compound  symmetry  case  functional  remark  result
Ge3Si3N8  #174  Al_Ge, with 8.33% aluminum  PBEsol0  doubtful  net spin moment of the cell 1 μB
ScInN2  P4/mmm  neutral Sc vacancy, 32-atom cell  PBEsol  doubtful: the moment doesn't fit the electron count, so bands are partly filled on this k-mesh  net spin moment of the cell 1.797 μB; largest spin moment on one atom 0.146 μB
InGa2Al3P6  P31m  neutral Al vacancy, 36-atom cell  BLYP  -  net spin moment of the cell 1.074 μB; largest spin moment on one atom 0.290 μB
wurtzite GaN  P63mc  neutral N vacancy, 36-atom cell  PBE  doubtful  net spin moment of the cell 0.401 μB; largest spin moment on one atom 0.026 μB
γ-lithium metaaluminate  -  neutral V_Al, 32-atom host supercell  r2SCAN+rVV10  -  net spin moment of the cell 3 μB; largest spin moment on one atom 0.572 μB
2H-carborundum  -  neutral V_C, 36-atom simulation cell, +1.5% equibiaxial strain parallel to (0001)  HSE06  doubtful  net spin moment of the cell 0.500 μB; largest spin moment on one atom 0.104 μB
In3GaN4  P3m1  neutral In vacancy (site 2 of 3), 32-atom cell  HSE06  -  net spin moment of the cell 3 μB; largest spin moment on one atom 0.579 μB
Zr3TiO8  #121  Nb_Zr (4-fold site), 1/12 substitution  r2SCAN+D3(BJ)  -  net spin moment of the cell 1 μB; largest spin moment on one atom 0.415 μB
rhombohedral BFO  -  neutral V_Fe, 30-atom host supercell  PBE  -  net spin moment of the cell 0.000 μB; largest spin moment on one atom 3.549 μB
GaAlO3  P-1  Pb substituting for Al, 1 in 6  PBE+D3(BJ)  -  net spin moment of the cell 0.925 μB; largest spin moment on one atom 0.221 μB
HfSnSi2O8  I-4m2  Sb substituting for Si (site 2 of 2), 1 in 6  PBEsol  -  net spin moment of the cell 0.999 μB; largest spin moment on one atom 0.212 μB
RuAl2  #139  neutral Al_Ru, 27-atom host supercell  HSE06  doubtful: the run may have ended in a false, metastable or unconverged electronic or spin state  net spin moment of the cell 0.181 μB; largest spin moment on one atom 0.036 μB
WMoSe2Te2  #187  neutral Li_i, 24-atom host supercell  rev-vdW-DF2  doubtful  net spin moment of the cell 0.254 μB; largest spin moment on one atom 0.074 μB
In2Ga3AlAs6  #156  neutral Cu_i, 36-atom host supercell  PBEsol  doubtful  net spin moment of the cell 0.146 μB; largest spin moment on one atom 0.014 μB
ferroelectric lithium metatantalate  #161  Hg_Li, 1/14 substitution  r²SCAN  -  net spin moment of the cell 1 μB
Ag2ReTcO8  #82  neutral V_Ag (site 1 of 2), 24-atom host supercell  r²SCAN  -  net spin moment of the cell 1 μB; largest spin moment on one atom 0.225 μB